Simulation summary

Ge(111), with one H on each top Ge atom, etch step (*Ge)GeF3 + HF(g) + H2O(g) → *GeH + GeF4(g) + H2O(g) (HF breaking the last Ge-Ge back bond, with H2O as the proton's relay; once the site has reacted with 2 HF), 1.25 nm² cell; rev-vdW-DF2//r²SCAN+rVV10 (remark: not checked against measurements; a better way to the gas may need less; may include the relief of strain in an etched pit; other bonds change too; the product probably lies well above its usual form); E(both gaseous products desorbed) − E(both adsorbed) 0.88 eV
in-layer B interstitial defect in free-standing ML 1T-HfS$_2$; r²SCAN+rVV10 + SOC (remark: the same atoms are lower as another defect; such values missed their lab check); trap level E$_t$ − E$_v$ (+1/+2) 0.38 eV; trap depth E$_c$ − E$_t$ (+1/+2) 1.18 eV; defect level ε(+2/+1) with respect to the vacuum level -6.26 eV